Calculated properties

Compound  Space group  System  Theory  d_min(K–K) [angstrom]
ordered Cs1.75K0.25CdPb  P1, #1  dopants far apart  hybrid DFT (HSE06)  5.985